DFT results

With r²SCAN, we obtain for an Ag2Cl3Na(100) slab (space group I4/mmm, tetragonal) (7.8 Å film) an ionization potential (IP) of 5.65 eV.

With LDA, we obtain for a Pb5SSe4(110) slab (space group I4/m, tetragonal) (13.6 Å film) an ionization potential (IP) of 4.98 eV.

With HSE12, we obtain for a B2C2Ca(100) slab (space group I4/mcm, tetragonal) (5.3 Å film) an ionization potential (IP) of 5.27 eV.

Calculations on a neutral Pb_Ca center in a sheet of Br6Ca2Pb (27-atom cell) with r²SCAN yield an ionization potential (IP) of 7.32 eV.

Calculations on a CdS2Se2Zn3(010) slab (space group Cm, monoclinic) (9.9 Å film) with SOGGA yield an ionization potential (IP) of 5.74 eV.

Calculations on a BaSSe2(100) slab (space group P-42_1m, tetragonal) (14.1 Å film) with PBEsol+D3(BJ) yield an ionization potential (IP) of 4.96 eV.

Calculations on a Ga3N2P(110) slab (space group Cmc2_1, orthorhombic) (10.2 Å film) with LDA yield an ionization potential (IP) of 5.96 eV.

Calculations on a Hg2SeTe(100) slab (space group Pmn2_1, orthorhombic) (9.0 Å film) with HSE06 yield an ionization potential (IP) of 5.58 eV.

Calculations on a GeO6Si2(001) slab (space group C2/c, monoclinic) (9.0 Å film) with HISS yield an ionization potential (IP) of 10.20 eV.

Calculations on the (10-10) surface of hexagonal BaBr2 (space group P-62m) (14.6 Å film) with vdW-DF-cx yield an ionization potential (IP) of 6.51 eV.

Calculations on a sheet of Ge2STe with r²SCAN (remark: doubtful) yield an ionization potential (IP) of 4.28 eV.

With HSE03, we obtain for the (001) surface of NiGaO3 (space group R-3) (8.8 Å film) an ionization potential (IP) of 6.56 eV.

With PBEsol, we obtain for a HfK2Li2Se4(010) slab (space group C2/m, monoclinic) (6.0 Å film) an ionization potential (IP) of 3.19 eV.

With r²SCAN, we obtain for a MnO5Se2(001) slab (space group C2/c, monoclinic) (10.2 Å film) an ionization potential (IP) of 5.04 eV.

With r²SCAN, we obtain for an Al2Ga3P5(100) slab (space group C2, monoclinic) (17.2 Å film) an ionization potential (IP) of 5.09 eV.

Calculations on a Rb2Se5(010) slab (space group C2/m, monoclinic) (21.2 Å film) with PBEsol yield an ionization potential (IP) of 4.43 eV.

Calculations on a Br3CsIn(010) slab (space group P-1, triclinic) (22.5 Å film) with HSE06 yield an ionization potential (IP) of 6.40 eV.

Calculations on a nanosheet of GeS3Si (space group P2_1/c, monoclinic) (1 layer) with r²SCAN yield an ionization potential (IP) of 6.11 eV.

Calculations on the (100) surface of Rb2ZnAsH (space group P21/m) (13.4 Å film) with PBEsol yield an ionization potential (IP) of 2.39 eV.

With PBEsol, we obtain for the (10-10) surface of ZnTe (zinc telluride) (space group P6_3mc, hexagonal) (11.1 Å film) an ionization potential (IP) of 5.11 eV. Experiment gives ZnTe (phase not stated) an ionisation energy of 5.76 eV (photothreshold).

With PBEsol, we obtain for a (110) film of Mg2Cr2O7 (about 15 Å thick (on the ordered crystal's own axes), with S for the outermost O) an ionization potential (IP) of 5.65 eV.

Calculations on the (11-20) surface of LaYAsSb (space group R3m) (6.5 Å film) with HSE12s yield an ionization potential (IP) of 3.78 eV.

Calculations on a nanosheet of MoS2Se2W (space group Pmc2_1, orthorhombic) (1 layer) with vdW-DF3-opt2 yield an ionization potential (IP) of 5.78 eV.

Calculations on a neutral Se-on-Te antisite (3-fold site) in a sheet of Te2Se (48-atom cell) with PBEsol (remark: doubtful) yield an ionization potential (IP) of 5.66 eV.

Calculations on the (010) surface of ScInN2 (space group Pmc21) (18.3 Å film) with HSE06 yield an ionization potential (IP) of 5.71 eV.

Calculations on a nanosheet of BiSeBr (bismuth selenide bromide) (space group P3m1, trigonal) (4 layers) with LDA (remark: doubtful) yield an ionization potential (IP) of 5.26 eV.

Calculations on a K5LiSb2(10-10) slab (space group R-3m, rhombohedral) (5.1 Å film) with optB88-vdW yield an ionization potential (IP) of 1.32 eV.

With r2SCAN+rVV10, we obtain for a nanosheet of VTe2 (vanadium(IV) telluride) (space group R3m, rhombohedral) (4 layers) (remark: doubtful) an ionization potential (IP) of 5.14 eV.

With revTPSS, we obtain for a nanosheet of CoI3 (space group C2/m, monoclinic) (1 layer) an ionization potential (IP) of 5.51 eV.

With PBEsol, we obtain for the (100) surface of In2PAs (space group Pmn21) (10.6 Å film) an ionization potential (IP) of 5.01 eV.

Calculations on a HgS2Tl4(100) slab (space group P-1, triclinic) (7.8 Å film) with HISS+SOC yield an ionization potential (IP) of 4.95 eV.

Calculations on a γ-tellurium(IV) oxide(100) slab (4.3 Å film) with SG4 yield an ionization potential (IP) of 5.88 eV.